DFT results

r2SCAN+rVV10 predicts that RuO4 adsorbate on the (010) face of fluorinated β-Ga2O3, 2.9 terminal F/nm² and 8.7 bridging F/nm² (coverage 0.73 per nm², intact) (remark: the surface is metastable, as it has a lower form) has an E_def,surf of 0.29 eV, a ΔE_def of the adsorbate of 0.15 eV, an adsorbate-surface interaction energy E_int at the adsorbed geometry of -1.63 eV, a non-local dispersion part of the adsorption energy of -0.35 eV, a zero-point vibrational energy difference upon adsorption of 0.04 eV and a highest harmonic wavenumber of the adsorbate of 997 cm⁻¹.
r2SCAN+rVV10 predicts that SiH2(NHtBu)2 adsorbed on TiN(111), with a full layer of O in the places of the next N, and H on one O in three (coverage 0.62 per nm², intact) (remark: an idealized termination) has an E_def,surf of 0.17 eV, a ΔE_def of the adsorbate of 0.28 eV, an adsorbate-surface interaction energy E_int at the adsorbed geometry of -1.72 eV and a non-local dispersion part of the adsorption energy of -0.72 eV.
r2SCAN+rVV10 gives HNMe2 adsorbed on Si(100)-(2×1), with one OH and one H on each dimer, and every OH on the same side of the row (coverage 0.85 per nm², intact) an E_def,surf of 0.22 eV, a ΔE_def of the adsorbate of 0.01 eV, an adsorbate-surface interaction energy E_int at the adsorbed geometry of -1.07 eV and a non-local dispersion part of the adsorption energy of -0.19 eV.
r2SCAN+rVV10 predicts that atomic F adsorbed on amorphous Al2O3 with 7.2 F per nm² (coverage 0.90 per nm²) (remark: one small patch, and a learned potential made the glass; the surface is metastable, as it has a lower form; a bond of the surface opens) has an E_def,surf of 5.10 eV, an adsorbate-surface interaction energy E_int at the adsorbed geometry of -7.72 eV, a non-local dispersion part of the adsorption energy of -0.02 eV, a zero-point vibrational energy difference upon adsorption of 0.07 eV and a highest harmonic wavenumber of the adsorbate of 622 cm⁻¹.
r2SCAN+rVV10 predicts that clean GaP(110) with adsorbed H2O (coverage 0.80 per nm², intact) has an E_def,surf of 0.17 eV, a ΔE_def of the adsorbate of 0.02 eV, an adsorbate-surface interaction energy E_int at the adsorbed geometry of -1.28 eV, a non-local dispersion part of the adsorption energy of -0.11 eV, a zero-point vibrational energy difference upon adsorption of 0.10 eV and a highest harmonic wavenumber of the adsorbate of 3490 cm⁻¹.
r2SCAN+rVV10 gives HCl adsorbed on AlN(10-10), with one NH2 on each top Al and one H on each top N (coverage 1.08 per nm², intact) (remark: at best metastable, as a reacted form is lower in r2SCAN+rVV10) an E_def,surf of 0.00 eV, a ΔE_def of the adsorbate of 0.00 eV, an adsorbate-surface interaction energy E_int at the adsorbed geometry of -0.18 eV, a non-local dispersion part of the adsorption energy of -0.10 eV, a zero-point vibrational energy difference upon adsorption of 0.03 eV and a highest harmonic wavenumber of the adsorbate of 2925 cm⁻¹.
r2SCAN+rVV10 gives SiH3(NiPr2)(ads) on a-HfO2, OH site density 6.7 /nm² (coverage 0.84 per nm², intact) (remark: one small patch, and a learned potential made the glass) an E_def,surf of 0.05 eV, a ΔE_def of the adsorbate of 0.03 eV, an adsorbate-surface interaction energy E_int at the adsorbed geometry of -1.09 eV and a non-local dispersion part of the adsorption energy of -0.62 eV.
r2SCAN+rVV10 predicts that WOCl4 adsorbed on β-Si3N4(0001) with 6.0 NH2 and 6.0 NH per nm² (coverage 0.67 per nm², intact) (remark: the gap nearly closes, so it's sensitive to the cell and method) has an E_def,surf of 0.60 eV, a ΔE_def of the adsorbate of 1.31 eV, an adsorbate-surface interaction energy E_int at the adsorbed geometry of -3.18 eV, a non-local dispersion part of the adsorption energy of -0.48 eV, a zero-point vibrational energy difference upon adsorption of 0.01 eV and a highest harmonic wavenumber of the adsorbate of 994 cm⁻¹.
r2SCAN+rVV10 gives Hf(NMe2)4 adsorbed on bare wurtzite ZnO(10-10) (coverage 0.54 per nm², intact) an E_def,surf of 1.90 eV, a ΔE_def of the adsorbate of 3.96 eV, an adsorbate-surface interaction energy E_int at the adsorbed geometry of -9.88 eV and a non-local dispersion part of the adsorption energy of -1.09 eV.
r2SCAN+rVV10 predicts that (1,3-cyclohexadiene)(methylcyclopentadienyl)iridium adsorbed on α-cristobalite SiO2(101) with 4.9 single silanols per nm² (coverage 0.61 per nm², intact) has an E_def,surf of 0.15 eV, a ΔE_def of the adsorbate of 0.03 eV, an adsorbate-surface interaction energy E_int at the adsorbed geometry of -1.10 eV and a non-local dispersion part of the adsorption energy of -0.51 eV.
r2SCAN+rVV10 gives EtSH adsorbed on Mo(110), with half a layer of O in threefold hollows (2×1) (coverage 0.89 per nm², intact) (remark: at best metastable, as a reacted form is lower in r2SCAN+rVV10) an E_def,surf of 0.22 eV, a ΔE_def of the adsorbate of 0.04 eV, an adsorbate-surface interaction energy E_int at the adsorbed geometry of -1.49 eV and a non-local dispersion part of the adsorption energy of -0.41 eV.
r2SCAN+rVV10 gives atomic Cl adsorbed on bare anatase TiO2(001) (coverage 0.78 per nm²) (remark: the real surface's reconstruction is left out; a bond of the surface opens) an E_def,surf of 2.98 eV, an adsorbate-surface interaction energy E_int at the adsorbed geometry of -4.75 eV, a non-local dispersion part of the adsorption energy of -0.01 eV, a zero-point vibrational energy difference upon adsorption of 0.03 eV and a highest harmonic wavenumber of the adsorbate of 354 cm⁻¹.